DFT results

Task: estimate the HSE06 on r2SCAN geometries result for an O atom (bonded to 2 In and 1 Zn; 4.00 Å from the defect) at interstitial H (charge +1; as a hydroxyl; nearest metals Ga at 2.4 Å, Ga at 2.6 Å, In at 2.8 Å, In at 3.1 Å and Zn at 3.3 Å) in a-InGaZnO₄ at a low density of 5.24 g/cm³ (remark: such values missed their lab check; a learned potential made the glass; includes a lasting rearrangement of the glass).
Answer: quadrupole coupling C_Q of ¹⁷O 5.63 MHz

Q: What does LAK on r2SCAN geometries give for an O atom (bonded to 2 In and 1 Ga; 3.61 Å from the defect) at interstitial H (charge -1; as H on metal; nearest metals Zn at 1.8 Å, In at 1.8 Å, In at 2.7 Å, Zn at 3.3 Å and Zn at 3.3 Å) in a-InGaZnO (In:Ga:Zn = 3:2:1) (remark: such values missed their lab check; a learned potential made the glass; usually not the lowest form at this charge)?
A: The quadrupole coupling C_Q of ¹⁷O is 4.98 MHz.